Calculated properties

Pt$_2$Si (space group I4/mmm), native silicon interstitial (Si$_{\mathrm{i}}$) by r2SCAN (remark: not checked against measurements; the path runs obliquely to this direction) => migration volume (in the basal plane) 5.1 Å³, magnitude of the saddle's imaginary frequency (in the basal plane) 2.5 THz